Formula & Space group & System & Theory & Remark & Result \\
\hline
HfTi2TaN4 & P3m1 & - & PBEsol & - & E$_f$ -1.67 eV atom⁻¹ \\
GaRh$_4$Sc$_3$ & #166 & $\mathrm{Cd_{Ga}}$ center, 1 in 4 & PBEsol & - & DOS within ~0.4 eV of E$_F$ 0.303 states/eV per atom \\
NaCl-type indium monoselenide & - & (001) surface, 8.7 Å film & vdW-DF-cx & - & DOS within ~0.2 eV of E$_F$ 0.411 states/eV per atom \\
Ag$_{26}$Ge & #225 & - & r2SCAN & - & lattice parameter a 12.32 angstrom \\
O$_{16}$PdSi$_7$ & #1 & middle pair & SevenNet-l3i5 (machine-learned potential) & doubtful: the cells may differ in a second way, such as a distortion that only some of them made, so their differences needn't come from the stated change & pairwise interaction energy ΔE$_{int}$ (positive = repulsive) -0.166 eV \\
TiNb2Mo3 & Cmm2 & - & PBEsol & - & DOS within ~0.4 eV of E$_F$ 0.943 states/eV per atom \\
Al$_5$CoCu$_4$ & #12 & (010) surface, 8.0 Å film & PBEsol & doubtful & DOS within ~0.2 eV of E$_F$ 0.464 states/eV per atom \\
epsilon-iron monosilicide & - & $\mathrm{Ti_{Fe}}$ center, 6.25% Ti & r2SCAN & - & lattice parameter a 4.457 angstrom; mean distance between the dopant and its 13 nearest neighbours 2.593 angstrom; change in cell volume per atom 3.726 % \\
Ge$_4$Ir & #152 & $\mathrm{Ag_{Ge}}$ center (site 1 of 3), 1 in 24 & HSE06 & - & DOS within ~0.4 eV of E$_F$ 0.201 states/eV per atom \\
BaNb5O8 & P4/m & neutral Nb vacancy (5-fold site), 28-atom cell & HSE06 & - & DOS within ~0.4 eV of E$_F$ 0.143 states/eV per atom \\
CuGa$_2$Ti$_6$ & #189 & - & BEEF-vdW & - & DOS within ~0.4 eV of E$_F$ 1.203 states/eV per atom \\
CoSeBr & C2/m & sheet, 4 layers & r2SCAN+rVV10 & doubtful & directionally averaged hole effective mass (harmonic mean) 2.634 m0 \\
SiAsS & P-1 & sheet, 4 layers & revTPSS & doubtful: the cell may not be fully relaxed & calculated VBM–CBM gap 1.35 eV \\
ThSe2Cl2 & C2/m & sheet, 1 layer & MGGAC & - & ionization potential (IP) 6.61 eV \\
In2Al3P2As3 & Cm & neutral P vacancy (next to 2 Al and 2 In), 30-atom cell & r2SCAN+D3(BJ) & doubtful & cell spin magnetic moment 0.000 μ_B; largest on-site spin moment 0.000 μ_B \\
CuPN2 & I-42d & Nb substituting for Cu, 1 in 10 & r2SCAN+rVV10 & - & substitution energy 3.03 eV \\